Simulation summary

compound  symmetry  system  theory  remark  result
otherwise hydrogen-terminated Si(110) surface  -  band of the bend of SiH bonded to three Si (2 modes per cell) at the reacting site after the step SiH4(g) → SiH3* + H* (at two bonded surface atoms (bare Si and bare Si)), 1.3 nm² cell  PBEsol  the product may have lower forms  ω_harm (intensity-weighted mean) 594 1/cm
amorphous SiO2 with 4.1 OH/nm²  -  band of the bend of CH bonded to two C and Hf (the 5th highest in wavenumber of 5 such; 3 modes per cell) at the reacting site before the step O-H* + O-Hf(C5H5)(NMe2)2* → (O)2Hf(C5H5)(NMe2)* + HNMe2 (earlier: HfCp(NMe2)3 binds at O-H and loses NMe2 as HNMe2), 1.5 nm² cell  PBEsol  such values missed their lab check in r2SCAN+rVV10; one small patch, and a learned potential made the glass  ω_harm (intensity-weighted mean) 793 1/cm
zinc-blende GaAs  F-43m  B on Ga's site next to interstitial H, charge 0, C3v symmetry, local vibrational mode: the 2nd highest of 4, a bend or wag of H across its bond to B, 2-fold degenerate  HSE06 at r²SCAN's lattice  -  harmonic frequency calculated in the 64-atom host supercell with one k-point 792 1/cm
gaseous BiBr3  -  name: bismuth tribromide  ωB97X-D3(BJ)  -  harmonic vibrational frequency of mode 1 of 6 (ascending order) 70 1/cm; harmonic vibrational frequency of mode 2 of 6 (ascending order) 70 1/cm; harmonic vibrational frequency of mode 3 of 6 (ascending order) 86 1/cm; harmonic vibrational frequency of mode 4 of 6 (ascending order) 239 1/cm; harmonic vibrational frequency of mode 5 of 6 (ascending order) 239 1/cm; harmonic vibrational frequency of mode 6 of 6 (ascending order) 250 1/cm
(-111) facet of monoclinic ZrO2 hydroxylated to 4.5 bridging OH sites per nm²  -  band of the antisymmetric Mo-O stretch of O bonded to Mo and Zr (2 modes per cell) at the reacting site after the step O-H* + MoO2Cl2 → O-MoO2Cl* + HCl, 1.3 nm² cell  rev-vdW-DF2  such values missed their lab check in r2SCAN+rVV10; the product may have lower forms  ω_harm (intensity-weighted mean) 801 1/cm
monoclinic HfO2  P21/c  interstitial N next to interstitial N, charge -1, Ci symmetry, local vibrational mode: the only one, mainly a stretch of N-N  HSE06 at r²SCAN's lattice  its lab check passed, but had no case like this  harmonic vibrational frequency 2138 1/cm
rutile stannic oxide  P42/mnm  H_{i} center, charge +1, Cs symmetry, local vibrational mode: the highest of 3, mainly a stretch of O-H  r²SCAN  rough, as the stretch pulls hard on its neighbours  harmonic vibrational frequency 3359 1/cm; wavenumber ν̃ in the harmonic approximation for ²H on the defect's H site 2446 1/cm; harmonic frequency ω with an O atom 0.99 Å away from the defect's H labeled as ¹⁸O instead of ¹⁶O 3348 1/cm
4H-SiC(11-20) covered with hydrogen except at the reacting site  -  gain peak (mostly the Si-H stretch of SiH bonded to three C; the lower in wavenumber of 2 such) in the infrared difference spectrum (after less before, reacting groups only, field normal to the surface, 20 cm-1 line width) of the step SiH4(g) → SiH3* + H* (at two bonded surface atoms (bare Si and bare C)), 1.1 nm² cell  r²SCAN+rVV10  the product may have lower forms  harmonic frequency 2160 1/cm
gaseous TaCl2Br⁺  -  doublet, cation of: bromodichlorotantalum  ωB97X-D3(BJ)  -  harmonic vibrational frequency of mode 1 of 6 (ascending order) 30 1/cm; harmonic vibrational frequency of mode 2 of 6 (ascending order) 84 1/cm; harmonic vibrational frequency of mode 3 of 6 (ascending order) 103 1/cm; harmonic vibrational frequency of mode 4 of 6 (ascending order) 328 1/cm; harmonic vibrational frequency of mode 5 of 6 (ascending order) 468 1/cm; harmonic vibrational frequency of mode 6 of 6 (ascending order) 485 1/cm
β-Si3N4(0001) with 6.0 NH2/nm² and 6.0 NH/nm²  -  band of the Si-C stretch of CH3 bonded to Si (mixed with the skeletal bend at Si bonded to C and three N; the higher in wavenumber of 2 such; one mode per cell) at the reacting site after the step N-H* + SiMe2(NMe2)2 → N-SiMe(NMe2)2* + CH4, 1.5 nm² cell  r²SCAN+rVV10  such values missed their lab check in r2SCAN+rVV10; the product may have lower forms  harmonic frequency 752 1/cm
bare Cu(111)  -  band of the skeletal bend at CH bonded to two C (mixed with the skeletal bend at C bonded to two C and N; the 3rd highest in wavenumber of 5 such; one mode per cell) at the reacting site after the step aniline → NHPh* + H* (aniline dissociates at a bond to H), 0.9 nm² cell  PBEsol  such values missed their lab check in r2SCAN+rVV10; the product may have lower forms  harmonic frequency 674 1/cm
hexagonal gallium(III) nitride  -  N_{Ga} center, charge +2, Cs symmetry, local vibrational mode: the 5th highest of 7, mostly of atoms other than the defect's N, in a phonon gap  r²SCAN  its lab check passed, but had no case like this  harmonic vibrational frequency 442 1/cm